Y6CrGe2S14 (P1, no. 1)
functional: DFT (r2SCAN)
modulus of rigidity (G): 29.1 GPa
E: 75.8 GPa
Poisson ratio (ν): 0.30
mass per unit volume: 4.03 g/cm^3
bulk modulus: 61.4 GPa
universal anisotropy index A^U: 2.3

Ba7Bi(BO3)6 (R-3, no. 148)
functional: DFT (r2SCAN)
modulus of rigidity (G): 28.0 GPa
E: 73.1 GPa
Poisson ratio (ν): 0.31
mass per unit volume: 5.17 g/cm^3
bulk modulus: 60.1 GPa
universal anisotropy index A^U: 0.46

Na3AuS2 (R-3c, no. 167)
functional: DFT (r2SCAN)
modulus of rigidity (G): 15.3 GPa
E: 39.5 GPa
Poisson ratio (ν): 0.29
mass per unit volume: 3.95 g/cm^3
bulk modulus: 29.9 GPa
universal anisotropy index A^U: 0.67

ZrCl (R-3m, no. 166)
functional: r²SCAN+rVV10
modulus of rigidity (G): 18.1 GPa
E: 47.6 GPa
Poisson ratio (ν): 0.32
mass per unit volume: 4.66 g/cm^3
bulk modulus: 38.4 GPa
universal anisotropy index A^U: 2.1

HfZr2Ni4As4 (Pm, no. 6)
functional: DFT (r2SCAN)
modulus of rigidity (G): 68.2 GPa
E: 177 GPa
Poisson ratio (ν): 0.30
mass per unit volume: 8.44 g/cm^3
bulk modulus: 145 GPa
universal anisotropy index A^U: 0.12

Mg14NiCoO16 (Pmmm)
functional: r²SCAN+U
modulus of rigidity (G): 130 GPa
E: 311 GPa
Poisson ratio (ν): 0.20
mass per unit volume: 3.98 g/cm^3
bulk modulus: 171 GPa
universal anisotropy index A^U: 0.11

SrAuSi (P-6m2, no. 187)
functional: DFT (r2SCAN)
modulus of rigidity (G): 31.6 GPa
E: 82.0 GPa
Poisson ratio (ν): 0.30
mass per unit volume: 7.06 g/cm^3
bulk modulus: 64.2 GPa
universal anisotropy index A^U: 0.28

SmMn(SeO3)2Cl (P-1, no. 2)
functional: r²SCAN+U
modulus of rigidity (G): 25.3 GPa
E: 64.8 GPa
Poisson ratio (ν): 0.28
mass per unit volume: 4.71 g/cm^3
bulk modulus: 47.5 GPa
universal anisotropy index A^U: 0.56